r²SCAN+rVV10 shifted to the HSE06 gap run on PdCs2I2Cl2 (No. 25) finished: RI (long-wavelength limit) = 1.83, clamped-ion dielectric permittivity ε(∞) = 3.36, real refractive index (589 nm) = 1.91, optical anisotropy Δn in the long-wavelength limit = 0.256, birefringence at 589 nm = 0.347, direct absorption onset at α = 1 μm⁻¹ = 2.90 eV
r²SCAN+rVV10 run on CsTa2S4 (Pnnm) finished: volume-specific absorption cross-section σ_abs/V of a small sphere in H₂O (400–700 nm) = 5.2 μm²/μm³, volume-specific absorption cross-section σ_abs/V of a small sphere in H₂O (700–1350 nm) = 1.5 μm²/μm³